Simulation summary

| crystal | symmetry | theory | magnetic moment [μ_B/atom] |
|---|---|---|---|
| F₅NiPdTl | Imma | r²SCAN+U | 0.0 |